Simulation summary

r²SCAN gives ordered CaIn$_{0.5}$Ga$_{3.5}$ (P-4m2) a Ga–Ga nearest-neighbor distance of 2.44 angstrom, a closest In–Ga contact distance of 2.70 angstrom and a closest Ca–Ga contact distance of 3.33 angstrom.
r²SCAN+rVV10 predicts that BaScSb (P4/nmm) has a closest Sc–Sb contact distance of 3.04 angstrom and a closest Ba–Sb contact distance of 3.54 angstrom.
r²SCAN+U gives KCeCr$_2$O$_8$ (P-3m1) a closest Cr–O contact distance of 1.59 angstrom, a closest Ce–O contact distance of 2.36 angstrom and a closest K–O contact distance of 2.88 angstrom.
r²SCAN+rVV10 predicts that Cs$_3$K$_2$P$_4$ (C2/m) has a P–P nearest-neighbor distance of 2.18 angstrom, a closest K–P contact distance of 3.33 angstrom and a closest Cs–P contact distance of 3.54 angstrom.
r²SCAN predicts that RuCu$_4$Zn$_5$ (Pmmm) has a closest Cu–Zn contact distance of 2.53 angstrom and a closest Ru–Zn contact distance of 2.60 angstrom.
r²SCAN+U predicts that Ce$_3$PuO$_4$Cl$_4$ (P4mm) has a closest Ce–O contact distance of 2.36 angstrom, a closest Pu–O contact distance of 2.36 angstrom, a closest Pu–Cl contact distance of 3.11 angstrom and a closest Ce–Cl contact distance of 3.15 angstrom.
r²SCAN gives MgHf$_2$ZrIr$_4$ (R-3m) a closest Zr–Ir contact distance of 2.74 angstrom, a closest Hf–Ir contact distance of 2.76 angstrom and a closest Mg–Ir contact distance of 2.83 angstrom.
r²SCAN+rVV10 gives Y2ScZrSb4 (P2/m) a closest Sc–Sb contact distance of 2.94 angstrom, a closest Zr–Sb contact distance of 2.94 angstrom and a closest Y–Sb contact distance of 3.06 angstrom.